We ran LAK on r2SCAN geometries on a Zn atom (bonded to 4 O; 3.87 Å from the defect) at an O vacancy (charge +2; the missing O was bonded to 1 Ga and 3 Zn; nearest metals Zn at 2.3 Å, Zn at 2.5 Å, Zn at 2.6 Å, Ga at 2.8 Å and Zn at 3.2 Å) in non-crystalline In–Ga–Zn oxide with [In]:[Ga]:[Zn] = 1:3:6 (remark: such values missed their lab check; a learned potential made the glass; includes a lasting rearrangement of the glass) and found that its zinc-67 quadrupolar coupling C_Q is -19.0 MHz.

When a Zn atom (bonded to 4 O; 2.79 Å from the defect) at an O vacancy holding one H (charge -1; as H on metal; the missing O was bonded to 1 In and 2 Ga; nearest metals In at 1.8 Å, Ga at 1.8 Å, Ga at 2.4 Å, Zn at 2.8 Å and In at 2.9 Å) in non-crystalline In–Ga–Zn oxide with [In]:[Ga]:[Zn] = 2:3:1 is calculated with LAK on r2SCAN geometries (remark: such values missed their lab check; a learned potential made the glass; metals trap two of the electrons, and in HSE06 such forms are almost never as stable as charge +1), the zinc-67 quadrupolar coupling C_Q is 21.7 MHz.

When a Zn atom (bonded to 4 O; 3.27 Å from the defect) at interstitial H (charge -1; as a hydroxyl; nearest metals Ga at 2.3 Å, Ga at 2.3 Å, Zn at 2.8 Å, Zn at 3.0 Å and In at 3.0 Å) in non-crystalline In–Ga–Zn oxide with [In]:[Ga]:[Zn] = 1:2:1 is calculated with LAK on r2SCAN geometries (remark: such values missed their lab check; a learned potential made the glass; metals trap two of the electrons, and in HSE06 such forms are almost never as stable as charge +1; includes a lasting rearrangement of the glass), the zinc-67 quadrupolar coupling C_Q is 18.1 MHz.

We ran r2SCAN on a Zn atom (bonded to 4 O; 2.34 Å from the defect) at two interstitial H from a split H2 (charge 0; as one H on metal and a hydroxyl; the metals nearest to either H are Zn at 1.6 Å, Zn at 2.3 Å, Zn at 2.4 Å, Zn at 2.4 Å and Zn at 2.6 Å) in amorphous In-Zn oxide (In:Zn = 1:3) (remark: such values missed their lab check; a learned potential made the glass) and found that its zinc-67 quadrupolar coupling C_Q is 25.7 MHz and its EFG asymmetry parameter η is 0.74.

We ran LAK on r2SCAN geometries on a Zn atom (neighbours O at 1.93, 2.03, 2.09 and 2.09 Å; H at 1.74 Å; nearest metal Zn at 3.04 Å; 1.74 Å from the defect) at interstitial H (charge -1; as H on metal; nearest metals Zn at 1.7 Å, In at 1.8 Å, Zn at 2.7 Å, Zn at 2.8 Å and Zn at 3.0 Å) in amorphous In-Ga-Zn oxide (In:Ga:Zn = 2:1:3) (remark: such values missed their lab check; a learned potential made the glass; usually not the lowest form at this charge; includes a lasting rearrangement of the glass) and found that its zinc-67 quadrupolar coupling C_Q is -8.4 MHz and its EFG asymmetry parameter η is 0.58.

We ran r2SCAN on a Zn atom (bonded to 4 O; 3.87 Å from the defect) at an O vacancy holding two H (charge 0; as two H on metals; the missing O was bonded to 4 Zn; nearest metals Zn at 1.9 Å, Zn at 1.9 Å, Zn at 2.3 Å, Zn at 2.4 Å and Zn at 3.1 Å) in amorphous In-Zn oxide (In:Zn = 1:5) (remark: such values missed their lab check; a learned potential made the glass) and found that its zinc-67 quadrupolar coupling C_Q is 37.4 MHz and its EFG asymmetry parameter η is 0.21.

We ran r2SCAN on a Zn atom (bonded to 5 O and 1 H; to 5 O without the defect; 1.82 Å from the defect) at interstitial H (charge -1; as H on metal; nearest metals Ga at 1.6 Å, Zn at 1.8 Å, Ga at 2.9 Å, Ga at 3.2 Å and Zn at 3.2 Å) in amorphous Ga-Zn oxide (Ga:Zn = 2:1) (remark: such values missed their lab check; a learned potential made the glass; usually not the lowest form at this charge) and found that its zinc-67 quadrupolar coupling C_Q is -21.7 MHz and its EFG asymmetry parameter η is 0.43.

When a Zn atom (bonded to 4 O at 1.93 to 2.03 Å) in amorphous In-Ga-Zn oxide (In:Ga:Zn = 5:1:6) (defect-free, quenched sample 7) is calculated with LAK on r2SCAN geometries (remark: such values missed their lab check; a learned potential made the glass), the zinc-67 quadrupolar coupling C_Q is 22.7 MHz.

When a Zn atom (bonded to 4 O; to 3 O without the defect; 2.68 Å from the defect) at interstitial H (charge -1; as a hydroxyl; nearest metals Ga at 2.4 Å, Zn at 2.5 Å, Zn at 2.5 Å, Zn at 2.7 Å and Zn at 2.7 Å) in a-GaZnO (Ga:Zn = 1:2) is calculated with r2SCAN (remark: such values missed their lab check; a learned potential made the glass; metals trap two of the electrons, and in HSE06 such forms are almost never as stable as charge +1; includes a lasting rearrangement of the glass), the zinc-67 quadrupolar coupling C_Q is 24.5 MHz and the EFG asymmetry parameter η is 0.64.

When a Zn atom (bonded to 4 O and 1 H; to 4 O without the defect; 2.22 Å from the defect) at interstitial H (charge -1; as H on metal; nearest metals Zn at 1.8 Å, Ga at 1.8 Å, Zn at 2.2 Å, Zn at 2.5 Å and Zn at 2.7 Å) in non-crystalline In–Ga–Zn oxide with [In]:[Ga]:[Zn] = 1:1:4 is calculated with HSE06 on r2SCAN geometries (remark: such values missed their lab check; a learned potential made the glass; usually not the lowest form at this charge), the zinc-67 quadrupolar coupling C_Q is -11.2 MHz.

We ran r2SCAN with semicore states on a Zn atom (bonded to 4 O at 1.91 to 2.01 Å) in a-InZnO (In:Zn = 5:1) (no defects, quench #5) (remark: such values missed their lab check; a learned potential made the glass) and found that its zinc-67 quadrupolar coupling C_Q is -20.7 MHz.

When a Zn atom (bonded to 4 O; 2.36 Å from the defect) at two interstitial H from a split H2 (charge 0; as one H on metal and a hydroxyl; the metals nearest to either H are Zn at 1.6 Å, Zn at 2.4 Å, Zn at 2.4 Å, Zn at 2.5 Å and In at 2.6 Å) in a-InZnO (In:Zn = 1:2) is calculated with LAK on r2SCAN geometries (remark: such values missed their lab check; a learned potential made the glass), the zinc-67 quadrupolar coupling C_Q is 18.4 MHz.